First-principles data

According to PBEsol, Cu4Ni6LuLa (P6/mmm) has an E_form of -0.3 eV/atom.
According to PBEsol, Pb5Ge4Si3 (P3m1) has an E_form of 0.3 eV/atom.
According to PET-OMat-S (machine-learned potential), Pd3Ca2Si (R-3m) has an atomic volume of 19 A^3/atom.
According to PBEsol, InB3P4 (Cm) has a mean density of states in a window of roughly ±0.2 eV centred on EF of 0.101 states/eV per atom.
At the SCAN+rVV10 level, GaSbO4 (C2/m) (remark: doubtful: it includes the strain energy of another functional's geometry) shows an E_form of -1.7 eV/atom.
According to PBEsol, PtY2Si (Amm2) has a frequency of the lowest Γ-point optical mode (negative values denote imaginary frequencies) of 102.3 cm^-1, a λ of 0.406 and an electronic mean free path at T = 300 K of 4.351 nm.
According to rev-vdW-DF2, Cs3Ag2I (P4/mmm) has a B0 of 10 GPa.
At the PBEsol level, GaRhCa (P4/nmm) shows a B0 of 57 GPa.